[transition-state theory on optB88-vdW//r²SCAN+rVV10] amorphous HfO2 film surface with an areal OH density of 6.7/nm², reaction MoO2Cl2 → MoO2Cl* + Cl* at a full inhibitor layer of butylphosphonic acid (bound by BuPO3H2 + OH* → PC4H10O3* + H2O; 3.3 per nm²), 1.19 nm² supercell, gas pressure 10 Pa (remark: not checked against measurements; an unconfirmed saddle; one patch of a glass that a learned potential made; the product can fall back, so it assumes a further step that takes 1 s; with estimated vibrations): lg(r_net / s⁻¹) per site, competing pathways excluded, T = 250 °C = -7.0, lg(r_net / s⁻¹) per site, competing pathways excluded, T = 400 °C = -8.5, lg(r_net / s⁻¹) per site, competing pathways excluded, T = 550 °C = -9.4
[transition-state theory on rev-vdW-DF2//r²SCAN+rVV10] bare W(110) surface, reaction Hf(NEtMe)4 → Hf(NEtMe)3* + NEtMe* (Hf(NEtMe)4 = tetrakis(ethylmethylamido)hafnium) at a full inhibitor layer of trimethoxy(propyl)silane (bound by Si(nPr)(OMe)3 → SiC5H13O2* + CH2O* + ½ H2; 2.0 per nm²), 1.48 nm² supercell, gas pressure 10 Pa (remark: not checked against measurements; from a constrained structure, not a true saddle; the final products' energy is unknown; the inhibitors move aside, over an unknown barrier; with estimated vibrations): lg(r_net / s⁻¹) per site, competing pathways excluded, T = 150 °C = -47.2, lg(r_net / s⁻¹) per site, competing pathways excluded, T = 250 °C = -39.6, lg(r_net / s⁻¹) per site, competing pathways excluded, T = 350 °C = -34.3
[transition-state theory on optB88-vdW//r²SCAN+rVV10] bare Ru(0001) surface, reaction HfCp(NMe2)3 → Hf(C5H5)(NMe2)2* + NMe2* (HfCp(NMe2)3 = (cyclopentadienyl)tris(dimethylamido)hafnium) at a full inhibitor layer of acetic acid (bound by AcOH → C2H3O2* + ½ H2; 7.6 per nm²), less one molecule per cell,, 1.57 nm² supercell, gas pressure 10 Pa (remark: not checked against measurements; from a constrained structure, not a true saddle; the final products' energy is unknown; with estimated vibrations): lg(r_net / s⁻¹) per site, competing pathways excluded, T = 150 °C = -44.9, lg(r_net / s⁻¹) per site, competing pathways excluded, T = 250 °C = -37.7, lg(r_net / s⁻¹) per site, competing pathways excluded, T = 350 °C = -32.7
[transition-state theory on ωB97M-V//r²SCAN+rVV10] amorphous SiO2 film surface with an areal OH density of 4.1/nm², reaction O-[C4H12NSi]* + Hf(NMe2)4 → O-Hf(NMe2)3* + [C4H12NSi]NMe2 (Hf(NMe2)4 = tetrakis(dimethylamido)hafnium) at a full inhibitor layer of bis(dimethylamino)dimethylsilane (bound by SiMe2(NMe2)2 + H* → SiC4H12N* + C2H7N; 2.1 per nm²), less one molecule per cell,, 1.45 nm² supercell, gas pressure 10 Pa (remark: not checked against measurements; one patch of a glass that a learned potential made; the reference layer relaxed to a lower form; the slab has a lower form; with estimated vibrations): lg(r_net / s⁻¹) per site, competing pathways excluded, T = 150 °C = -12.9, lg(r_net / s⁻¹) per site, competing pathways excluded, T = 250 °C = -11.5, lg(r_net / s⁻¹) per site, competing pathways excluded, T = 350 °C = -10.5
[transition-state theory on ωB97M-V//r²SCAN+rVV10] beta-Si3N4 (0001) with 6.0 OH and 6.0 NH groups per nm², reaction N-H* + Ru(dmpd)2 → N-Ru(dmpd)* + Hdmpd (Ru(dmpd)2 = bis(2,4-dimethylpentadienyl)ruthenium), 1.50 nm² supercell, gas pressure 10 Pa (remark: r2SCAN+rVV10 missed its lab check on sticking probabilities; a higher saddle may lie on the way; the slab has a lower form; with estimated vibrations): lg(r_net / s⁻¹) per site, competing pathways excluded, T = 150 °C = -18.8, lg(r_net / s⁻¹) per site, competing pathways excluded, T = 250 °C = -15.4, lg(r_net / s⁻¹) per site, competing pathways excluded, T = 350 °C = -13.1, lg(r_net / s⁻¹) per site, competing pathways excluded, T = 450 °C = -11.4
[transition-state theory on optB88-vdW//r²SCAN+rVV10] amorphous Al2O3 with 7.2 OH per nm², reaction O-H* + MoCl5 → O-MoCl4* + HCl at a full inhibitor layer of bis(dimethylamino)dimethylsilane (bound by SiMe2(NMe2)2 + H* → SiC4H12N* + C2H7N; 1.8 per nm²), 1.11 nm² cell, gas at 10 Pa (remark: not checked against measurements; from a constrained structure, not a true saddle; one patch of a glass that a learned potential made; the slab has a lower form; the top may be a constrained point on the way into the layer; with estimated vibrations): lg(r_net / s⁻¹) per site, competing pathways excluded, T = 250 °C = 3.0, lg(r_net / s⁻¹) per site, competing pathways excluded, T = 400 °C = 2.2, lg(r_net / s⁻¹) per site, competing pathways excluded, T = 550 °C = 1.7
[transition-state theory on optB88-vdW//r²SCAN+rVV10] bare Cu(111) surface, reaction [C6H6N]* + TaCl5 → Cl* + [C6H6N]TaCl4 at a full inhibitor layer of aniline (bound by aniline → C6H6N* + ½ H2; 5.4 per nm²), less one molecule per cell,, 1.48 nm² supercell, gas pressure 10 Pa (remark: not checked against measurements; a higher saddle may lie on the way; a lower path may exist; an unconfirmed saddle; with estimated vibrations): lg(r_net / s⁻¹) per site, competing pathways excluded, T = 250 °C = -18.8, lg(r_net / s⁻¹) per site, competing pathways excluded, T = 400 °C = -14.6, lg(r_net / s⁻¹) per site, competing pathways excluded, T = 550 °C = -12.0
[transition-state theory on optB88-vdW//r²SCAN+rVV10] bare Mo(110) surface, reaction Hacac → acac* + H* (by O-H scission; Hacac = acetylacetone (enol)), 1.12 nm² supercell, gas pressure 10 Pa (remark: r2SCAN+rVV10 missed its lab check on sticking probabilities; with estimated vibrations): lg(r_net / s⁻¹) per site, competing pathways excluded, T = 150 °C = 4.4, lg(r_net / s⁻¹) per site, competing pathways excluded, T = 250 °C = 4.4, lg(r_net / s⁻¹) per site, competing pathways excluded, T = 350 °C = 4.3, lg(r_net / s⁻¹) per site, competing pathways excluded, T = 450 °C = 4.3